First-principles data

ωB97M-V/SMD//B3LYP-D4 gives the first transition state for Ge–O bond cleavage in GeCl$_3$-OGeH$_3$ (GeO$_2$ cluster model) by HF in water (3 further explicit waters, etchant at 1 mol/L, associative path; at this point: Ge-F forms and 2 H transfers) a Ge-O Wiberg bond order (bond to the leaving group) of 0.81, an intrinsic atomic orbital charge on the central Ge of 1.25 e, an intrinsic atomic orbital charge on the leaving O of -0.89 e and a Ge-F Wiberg bond order (forming bond) of 0.14.
ωB97M-V/SMD//B3LYP-D4 gives the third transition state in the aqueous cleavage of the Ge-O bond of Ge(OH)3-OGe(OH)3 (a cluster model of GeO2) by HF2⁻ (3 further explicit waters, etchant at 1 mol/L, associative path; at this point: Ge-O breaks) a Ge-O Wiberg bond order (bond to the leaving group) of 0.06, an intrinsic atomic orbital charge on the central Ge of 1.82 e and an intrinsic atomic orbital charge on the leaving O of -0.87 e.
ωB97M-V/SMD//B3LYP-D4 gives the third intermediate in the aqueous cleavage of the Ge-O bond of Ge(OH)3-OGeH3 (a cluster model of GeO2) by H2O2 (keeping its O-O bond) (3 further explicit waters, etchant at 1 mol/L, associative path; at this point: adduct) a Ge-O Wiberg bond order (bond to the leaving group) of 0.42, an intrinsic atomic orbital charge on the central Ge of 1.72 e and an intrinsic atomic orbital charge on the leaving O of -0.78 e.
ωB97M-V/SMD//B3LYP-D4 gives the first transition state in the aqueous cleavage of the Ge-O bond of Ge(OH)3-OSi(OH)3 (a cluster model of SiGe's oxide) by HF (3 further explicit waters, etchant at 1 mol/L, associative path; at this point: Ge-F forms) a Ge-O Wiberg bond order (bond to the leaving group) of 0.69, an intrinsic atomic orbital charge on the central Ge of 1.78 e, an intrinsic atomic orbital charge on the leaving O of -0.98 e and a Ge-F Wiberg bond order (forming bond) of 0.16.
ωB97M-V/SMD//B3LYP-D4 gives water-solvated Ge(OGeH$_3$)(OH)$_2$-OGeH$_3$ (before any attack on the bond shown by the dash) a Ge-O Wiberg bond order (bond to the leaving group) of 0.79, an intrinsic atomic orbital charge on the central Ge of 1.76 e, an intrinsic atomic orbital charge on the leaving O of -0.94 e, a HOMO energy of -10.686 eV and a LUMO energy (may be a diffuse state) of 0.555 eV.
ωB97M-V/SMD//B3LYP-D4 gives the third transition state in the aqueous cleavage of the Ge-O bond of GeCl2(OH)-OGeH3 (a cluster model of GeO2) by F⁻ (3 further explicit waters, etchant at 1 mol/L, associative path; at this point: 3 H transfers) a Ge-O Wiberg bond order (bond to the leaving group) of 0.58, an intrinsic atomic orbital charge on the central Ge of 1.49 e and an intrinsic atomic orbital charge on the leaving O of -0.91 e.
ωB97M-V/SMD//B3LYP-D4 predicts that the first intermediate in the aqueous cleavage of the Ge-O bond of Ge(OH)F2-OGe(OH)3 (a cluster model of GeO2) by acid hydrolysis with H3O⁺ (3 further explicit waters, etchant at 1 mol/L, associative path; at this point: adduct) has a Ge-O Wiberg bond order (bond to the leaving group) of 0.73, an intrinsic atomic orbital charge on the central Ge of 1.86 e and an intrinsic atomic orbital charge on the leaving O of -0.92 e.
ωB97M-V/SMD//B3LYP-D4 gives the third transition state in the aqueous cleavage of the Ge-O bond of GeF3-OSiH3 (a cluster model of SiGe's oxide) by HF with H3O⁺ (3 further explicit waters, etchant at 1 mol/L, its parts already together, associative path; at this point: H transfer) a Ge-O Wiberg bond order (bond to the leaving group) of 0.50, an intrinsic atomic orbital charge on the central Ge of 1.87 e and an intrinsic atomic orbital charge on the leaving O of -0.87 e.
ωB97M-V/SMD//B3LYP-D4 gives the first transition state in the aqueous cleavage of the Ge-O bond of GeCl(OH)2-OGeH3 (a cluster model of GeO2) by HF with H3O⁺ (3 further explicit waters, etchant at 1 mol/L, its parts already together, associative path; at this point: Ge-F forms and H transfer) a Ge-O Wiberg bond order (bond to the leaving group) of 0.77, an intrinsic atomic orbital charge on the central Ge of 1.61 e, an intrinsic atomic orbital charge on the leaving O of -0.90 e and a Ge-F Wiberg bond order (forming bond) of 0.15.
ωB97M-V/SMD//B3LYP-D4 gives the third saddle point along the reaction coordinate for Ge–O cleavage by OH⁻ in water (GeO$_2$ modeled as a GeCl$_2$(OH)-OGeH$_3$ cluster) (3 further explicit waters, etchant at 1 mol/L, associative path; at this point: 3 H transfers) a Ge-O Wiberg bond order (bond to the leaving group) of 0.58, an intrinsic atomic orbital charge on the central Ge of 1.49 e and an intrinsic atomic orbital charge on the leaving O of -0.91 e.
ωB97M-V/SMD//B3LYP-D4 gives the first transition state in the aqueous cleavage of the Ge-O bond of Ge(OH)3-OSiH3 (a cluster model of SiGe's oxide) by acid hydrolysis with H3O⁺ (3 further explicit waters, etchant at 1 mol/L, associative path; at this point: Ge-O forms) a Ge-O Wiberg bond order (bond to the leaving group) of 0.69, an intrinsic atomic orbital charge on the central Ge of 1.77 e, an intrinsic atomic orbital charge on the leaving O of -0.96 e and a Ge-O Wiberg bond order (forming bond) of 0.14.
ωB97M-V/SMD//B3LYP-D4 gives the second transition state (TS2) in the mechanism by which HBr cleaves the Ge–O bond of Ge(OH)$_3$-OGe(OH)$_3$ (a cluster representing GeO$_2$) in water (3 further explicit waters, etchant at 1 mol/L, its parts already together, associative path; at this point: H transfer) a Ge-O Wiberg bond order (bond to the leaving group) of 0.49, an intrinsic atomic orbital charge on the central Ge of 1.59 e and an intrinsic atomic orbital charge on the leaving O of -0.84 e.
ωB97M-V/SMD//B3LYP-D4 gives the third intermediate in the aqueous cleavage of the Ge-O bond of Ge(OH)F2-OGe(OH)3 (a cluster model of GeO2) by H2O2 (keeping its O-O bond) (3 further explicit waters, etchant at 1 mol/L, associative path; at this point: adduct) a Ge-O Wiberg bond order (bond to the leaving group) of 0.58, an intrinsic atomic orbital charge on the central Ge of 1.76 e and an intrinsic atomic orbital charge on the leaving O of -0.93 e.
ωB97M-V/SMD//B3LYP-D4 predicts that the first transition state in the aqueous cleavage of the Ge-O bond of Ge(OH)3-OSiH3 (a cluster model of SiGe's oxide) by water (3 further explicit waters, in pure water, associative path; at this point: Ge-O forms) has a Ge-O Wiberg bond order (bond to the leaving group) of 0.73, an intrinsic atomic orbital charge on the central Ge of 1.78 e, an intrinsic atomic orbital charge on the leaving O of -0.98 e and a Ge-O Wiberg bond order (forming bond) of 0.09.
ωB97M-V/SMD//B3LYP-D4 gives the second transition state in the aqueous cleavage of the Ge-O bond of Ge(OH)3-OSi(OH)3 (a cluster model of SiGe's oxide) by OH⁻ (3 further explicit waters, etchant at 1 mol/L, associative path; at this point: Ge-O breaks) a Ge-O Wiberg bond order (bond to the leaving group) of 0.16, an intrinsic atomic orbital charge on the central Ge of 1.74 e and an intrinsic atomic orbital charge on the leaving O of -1.06 e.
ωB97M-V/SMD//B3LYP-D4 predicts that water-solvated GeH$_2$(GeH$_3$)-OH (before any attack on the bond shown by the dash) has a Ge-O Wiberg bond order (bond to the leaving group) of 0.73, an intrinsic atomic orbital charge on the central Ge of 0.71 e, an intrinsic atomic orbital charge on the leaving O of -0.90 e, a HOMO energy of -9.608 eV and a LUMO energy (may be a diffuse state) of 1.107 eV.
ωB97M-V/SMD//B3LYP-D4 predicts that the second intermediate in the aqueous cleavage of the Ge-O bond of Ge(OH)3-OH by H3PO4 (3 further explicit waters, etchant at 1 mol/L, associative path; at this point: adduct) has a Ge-O Wiberg bond order (bond to the leaving group) of 0.33, an intrinsic atomic orbital charge on the central Ge of 1.76 e and an intrinsic atomic orbital charge on the leaving O of -0.70 e.
ωB97M-V/SMD//B3LYP-D4 predicts that the first intermediate in the aqueous cleavage of the Ge-O bond of GeCl2(OH)-OGeH3 (a cluster model of GeO2) by F⁻ (3 further explicit waters, etchant at 1 mol/L, associative path; at this point: adduct) has a Ge-O Wiberg bond order (bond to the leaving group) of 0.74, an intrinsic atomic orbital charge on the central Ge of 1.47 e, an intrinsic atomic orbital charge on the leaving O of -0.91 e and a Ge-F Wiberg bond order (new bond) of 0.46.
ωB97M-V/SMD//B3LYP-D4 predicts that the fourth transition state in the aqueous cleavage of the Ge-O bond of GeF3-OSiH3 (a cluster model of SiGe's oxide) by F⁻ (3 further explicit waters, etchant at 1 mol/L, associative path; at this point: Ge-O breaks) has a Ge-O Wiberg bond order (bond to the leaving group) of 0.05, an intrinsic atomic orbital charge on the central Ge of 1.89 e and an intrinsic atomic orbital charge on the leaving O of -0.92 e.
ωB97M-V/SMD//B3LYP-D4 predicts that the third transition state in the aqueous cleavage of the Ge-O bond of GeCl3-OGeH3 (a cluster model of GeO2) by F⁻ (3 further explicit waters, etchant at 1 mol/L, associative path; at this point: 3 H transfers) has a Ge-O Wiberg bond order (bond to the leaving group) of 0.59, an intrinsic atomic orbital charge on the central Ge of 1.35 e and an intrinsic atomic orbital charge on the leaving O of -0.90 e.
ωB97M-V/SMD//B3LYP-D4 predicts that the TS1 structure on the aqueous-phase pathway for Ge–O scission of Ge(OH)$_2$F-OGe(OH)$_3$ (a molecular model of GeO$_2$) by the HF$_2$⁻ anion (3 further explicit waters, etchant at 1 mol/L, associative path; at this point: Ge-F forms and H transfer) has a Ge-O Wiberg bond order (bond to the leaving group) of 0.75, an intrinsic atomic orbital charge on the central Ge of 1.80 e, an intrinsic atomic orbital charge on the leaving O of -0.93 e and a Ge-F Wiberg bond order (forming bond) of 0.14.
ωB97M-V/SMD//B3LYP-D4 predicts that the second transition state in the aqueous cleavage of the Ge-O bond of Ge(OH)3-OGe(OH)3 (a cluster model of GeO2) by OH⁻ (3 further explicit waters, etchant at 1 mol/L, associative path; at this point: Ge-O breaks) has a Ge-O Wiberg bond order (bond to the leaving group) of 0.18, an intrinsic atomic orbital charge on the central Ge of 1.73 e and an intrinsic atomic orbital charge on the leaving O of -1.00 e.
ωB97M-V/SMD//B3LYP-D4 predicts that the first transition state for Ge–O bond cleavage in Ge(OH)F$_2$-OGe(OH)$_3$ (GeO$_2$ cluster model) by HCl in water (3 further explicit waters, etchant at 1 mol/L, its parts already together, associative path; at this point: Ge-Cl forms) has a Ge-O Wiberg bond order (bond to the leaving group) of 0.80, an intrinsic atomic orbital charge on the central Ge of 1.87 e, an intrinsic atomic orbital charge on the leaving O of -0.92 e and a Ge-Cl Wiberg bond order (forming bond) of 0.14.
ωB97M-V/SMD//B3LYP-D4 predicts that the second transition state in the aqueous cleavage of the Ge-O bond of GeCl3-OGeH3 (a cluster model of GeO2) by HF2⁻ (3 further explicit waters, etchant at 1 mol/L, associative path; at this point: Ge-O forms and H transfer) has a Ge-O Wiberg bond order (bond to the leaving group) of 0.72, an intrinsic atomic orbital charge on the central Ge of 1.31 e, an intrinsic atomic orbital charge on the leaving O of -0.90 e and a Ge-O Wiberg bond order (forming bond) of 0.06.